DFT results

DD-PBE0 predicts that a substitutional nitrogen impurity (N_O) in amorphous InGaZnO₄ (at an O site originally bonded to Ga at 1.83 Å, In at 2.11 Å, In at 2.18 Å, In at 2.27 Å) (remark: a learned potential made the glass; not checked against measurements, and a related check on crystals missed; a single hole may be bound too weakly; one site in one model) has a transition level below conduction band (+1/0) of 1.03 eV, a transition level below conduction band (0/-1) of 1.63 eV, a transition level above valence band (+1/0) of 2.40 eV and a transition level above valence band (0/-1) of 1.81 eV. DFT-HSE06 gives H_i defect in amorphous In-Zn oxide, cation ratio In:Zn = 1:3 (153-atom sample no. 4) (remark: a learned potential made the glass; not checked against measurements; the RPA puts such levels lower in energy) a transition level below conduction band (+1/-1, between each charge's most stable site, counting only the hydride at -1) of -1.01 eV and a transition level below conduction band (+1/-1, between each charge's most stable site) of -0.99 eV. DFT-r2SCAN predicts that substitutional F on the O site in amorphous In-Ga-O (In:Ga = 1:1) (at an O site originally bonded to Ga at 1.84 Å, Ga at 1.86 Å, In at 2.08 Å) (remark: a learned potential made the glass; not checked against measurements; one site in one model; includes a lasting rearrangement of the glass) has a transition level below conduction band (+1/-1) of -1.44 eV. HSE06 (relaxed in HSE06) gives N occupying the oxygen site in amorphous 1:4:1 In-Ga-Zn oxide (at an O site originally bonded to Ga at 1.87 Å, Ga at 2.10 Å, In at 2.18 Å) (remark: a learned potential made the glass; not checked against measurements, and a related check on crystals missed; one site in one model) a transition level below conduction band (+1/0) of 1.56 eV, a transition level below conduction band (0/-1) of 0.38 eV, a transition level above valence band (+1/-1) of 1.93 eV, a transition level above valence band (+1/0) of 1.34 eV and a transition level above valence band (0/-1) of 2.52 eV. DFT-HSE06 gives an O vacancy in amorphous In-Ga-Zn oxide (In:Ga:Zn = 10:1:1) (mean over 7 sites with 4 In around the O site) (remark: a learned potential made the glass; not checked against measurements; the RPA puts such levels lower in energy; leaves out sites that trap nothing; some of its traps are shallow in r2SCAN, and may ionise in a larger cell) a transition level below conduction band (+2/0) of -0.47 eV and a transition level below conduction band (+2/0, after any downhill hop at each charge) of -0.67 eV. DD-PBE0 gives H_i defect in amorphous In-Ga oxide, cation ratio In:Ga = 3:1 (180-atom sample no. 8) (remark: a learned potential made the glass; not checked against measurements) a transition level below conduction band (+1/-1, between each charge's most stable site, counting only the hydride at -1) of -1.12 eV and a transition level below conduction band (+1/-1, between each charge's most stable site) of -0.50 eV. DFT-r2SCAN gives self-trapped holes (a peroxide at charge +2) in amorphous In-Ga-Zn oxide (In:Ga:Zn = 2:1:1) (on atoms within a few Å of an O site at the top of the valence band, originally bonded to Ga at 1.84 Å, Zn at 1.87 Å, Zn at 1.89 Å) (remark: a learned potential made the glass; not checked against measurements, and a related check on crystals missed; a single hole may be bound too weakly; one site in one model; the holes would rather be in the valence band) a transition level below conduction band (+2/+1) of 1.16 eV, a transition level below conduction band (+1/0) of 1.07 eV, a transition level above valence band (+2/+1) of -0.12 eV and a transition level above valence band (+1/0) of -0.03 eV. DFT-HSE06 predicts that interstitial O in amorphous Ga-Zn oxide (Ga:Zn = 1:5) (at a site where it rests at charge 0 as a peroxide ion, with O bonded to Zn at 1.97 Å, Zn at 2.26 Å, Zn at 2.31 Å, Zn at 2.35 Å, and O bonded to Zn at 2.01 Å, Zn at 2.16 Å) (remark: a learned potential made the glass; not checked against measurements, and a related check on crystals missed; the RPA puts such levels lower in energy; one site in one model) has a transition level below conduction band (0/-2) of 1.02 eV.